Simulation summary

Within HSE06 hybrid DFT, P substituting for S (site 2 of 5) in MgCd4S5 in Cm (1 in 15) is found to have a computed energy gap between occupied and unoccupied states of 1.238 eV and a maximum local spin moment of 0.306 μ_B.